Computed values

Q: What does r2SCAN give for La$_{2}$Y$_{3}$Pd$_{2}$ (C2/m)?
A: The spontaneous magnetization is 0.030 T and the Fermi-level spin polarization is 5 %.

Task: estimate the r2SCAN+rVV10 result for TlH$_{2}$I$_{4}$ (P1).
Answer: volume 36 Å³ per atom